First-principles data

* 3C-SiC [F-43m]: r2SCAN distance from Si to C (the 4 nearest C) 1.89 Å, stretching force constant between Si and C (the 4 nearest C) 10.0 eV/Å²
* carbon [Fd-3m], Si in an interstitial position (Si_i), q = -1, spin S = 1/2: HSE06 (remark: from a small supercell, whose images affect the defect strongly) distance from Si to C (the nearest C) 1.63 Å, stretching force constant between Si and C (the nearest C) 39.6 eV/Å², distance from Si to C (the 2nd to 4th nearest C) 1.72 Å, stretching force constant between Si and C (the 2nd to 4th nearest C) 28.4 eV/Å², distance from Si to C (the 5th nearest C) 1.76 Å, stretching force constant between Si and C (the 5th nearest C) 18.9 eV/Å²